Calculated properties

| crystal | symmetry | system | theory | remark | result |
|---|---|---|---|---|---|
| bixbyite In2O3 | Ia-3 | B on In's site, C2-symmetric In site, neutral, B relaxed off the site, like an interstitial beside a vacancy | r²SCAN + T-matrix and Boltzmann transport | this method missed its lab check | lattice thermal conductivity at 300 K (1e17 defects/cm³) 13.4 W/(m K); lattice thermal conductivity at 300 K (1e18 defects/cm³) 13.3 W/(m K); lattice thermal conductivity at 300 K (1e19 defects/cm³) 12.6 W/(m K); lattice thermal conductivity at 300 K (1e20 defects/cm³) 9.14 W/(m K) |
| gaseous MoH(CO)3⁺ | - | singlet, cation of: tricarbonylhydridomolybdenum | r²SCAN-D4//ωB97X-D3(BJ) | - | electronic energy of the triplet relative to the singlet 0.54 eV |
| Sr2TiO4 (Ruddlesden-Popper) | - | (001) film at +3% biaxial strain, space group Fmm2 | DD-PBE0 on r²SCAN+rVV10 geometries | not checked against measurements; functionals give different space groups | calculated band gap 3.92 eV |
| Ru/Rh(111) (single adatom, 3% biaxial tensile strain) | - | - | RPBE | the same calculation in r2SCAN+rVV10 missed its lab check on metal adatoms; functionals disagree on its spin | adsorption energy from the free atom (negative if bound) -4.275 eV |
| P21/c Hf0.5Zr0.5O2 co-doped with 6.25% Al and 6.25% Y on the cation sublattice, charge-compensated by vacancies on 3.12% of O sites | - | cell and ions relaxed to zero stress, single Hf14Zr14Al2Y2O62 SQS cell | r²SCAN+rVV10 | not checked against measurements | energy relative to the polar Pca21 phase -29.7 meV per formula unit |
| SiCl2(CH3)2 on the (111) surface of nickel | - | - | optB88-vdW//rev-vdW-DF2 | the same calculation in rev-vdW-DF2 missed its lab check | adsorption energy (negative if bound) -0.65 eV; formation energy (against CH4(g), SiH4(g), HCl(g) and H2(g)) -2.14 eV |
| wurtzite CdS | P63mc | Ge on S's site | r²SCAN+rVV10 with HSE06 band edges | a charge may not be stable | zero phonon line (electron capture at charge +1) 1.18 eV; relaxation energy (electron capture at charge +1) 0.46 eV; mean phonon energy (electron capture at charge +1) 18 meV; lower bound on the Huang Rhys factor (electron capture at charge +1) 25.8; classical barrier to nonradiative capture (electron capture at charge +1) 0.29 eV; emission width at 300 K (electron capture at charge +1) 0.37 eV |
| C | Fd-3m, no. 227 | point defect Zn_C, charge-state-specific ground-state geometry | DD-r²SCAN | - | relaxation volume (charge -2, Fermi level at the valence band top) 10.6 Å³; relaxation volume (charge -2, Fermi level at the conduction band bottom) 8.8 Å³; slope of the formation energy with tensile biaxial strain in the (001) plane (charge -2, Fermi level at the valence band top) -551 meV/%; slope of the formation energy with tensile strain under uniaxial stress along [110] (charge -2, Fermi level at the valence band top) -273 meV/% |
| free-standing 2H-MoSe2 monolayer containing Mn_Mo beside V_Se | - | - | rev-vdW-DF2 | - | most stable charge with Fermi level in mid gap 0.00 e |
| Mn5Si3-type Zr5Si3 | - | structure optimized with r2SCAN | r²SCAN + Boltzmann transport with a constant mean free path | not checked against measurements | transverse orbital magnetoresistance Δρ/ρ (averaged over three axes, with field times mean free path at 100 T nm) 1.6 %; transverse orbital magnetoresistance Δρ/ρ (averaged over three axes, with field times mean free path at 1000 T nm) 35 %; longitudinal orbital magnetoresistance Δρ/ρ (averaged over three axes, with field times mean free path at 100 T nm) 0.52 %; longitudinal orbital magnetoresistance Δρ/ρ (averaged over three axes, with field times mean free path at 1000 T nm) 9.3 % |
| MoSi2 | I4/mmm, no. 139 | unsupported 0.78-nm-thick nanosheet with (001) faces, made, conduction along [010] at 300 K, partitioned by atomic-sphere projection weights, slab of 6 atomic layers cleaved to leave Si 1.29 Å above the underlying Mo plane on each face, ordered array of 9.7 H adatoms per nm² on the upper face | r²SCAN | - | share of the ballistic conductance (layer 6 from the top, Si) 9.4 % |
| zinc-blende InP | F-43m | Sc on In's site, neutral, 1e20 defects/cm³, 300 K, relaxation-time approximation | PBEsol (partly with r²SCAN force constants) + T-matrix and Boltzmann transport | the same calculation in r2SCAN missed its lab check | phonon frequency (below which 50% of the heat is carried) 1.1 THz; phonon mean free path (below which 50% of the heat is carried) 360 nm |
| the gas-phase dissociation RhH(CO)3 → RhH(CO)2 + CO | - | - | B2GP-PLYP-D3(BJ)//ωB97X-D3(BJ) | not checked against measurements | bond dissociation energy at 0 K 1.58 eV |
| isolated Ne⁰–Ti⁰ atom pair | - | lowest electronic state found, interaction energy divided by the bare nuclear Coulomb repulsion | scalar-relativistic r²SCAN | not checked against measurements; r2SCAN's free Ti atom has a configuration that isn't the lowest in CCSD(T) | screening function (1.3 Å apart) 0.00534; screening function (1.4 Å apart) 0.00373; screening function (1.5 Å apart) 0.00255; screening function (1.6 Å apart) 0.00176; screening function (1.8 Å apart) 0.000845; screening function (2 Å apart) 0.000394 |
| a free-standing (101) film of 6 cation layers cut from tetragonal (P42/nmc) HfO2 | - | indexed on a 3.6 × 3.6 × 5.2 Å cell, bare, doped with 2 Sc for Hf and 1 O vacancy per 45 Å² cell, dopants in the outermost cation layer | LDA on r²SCAN+rVV10 geometries | the same calculation in r2SCAN+rVV10 missed its lab check; includes the doped film's leaving its phase; includes the doped film's leaving its phase with the dopants in the middle | segregation energy from the film's middle (negative if favorable) -0.336 eV per Sc |
| HCN* → CN* + H* on Al/Sc-terminated Al3Sc(111) | - | - | RPBE//rev-vdW-DF2 | - | activation barrier from the adsorbed reactant 1.01 eV; energy of the transition state relative to the gas-phase reactant 0.12 eV |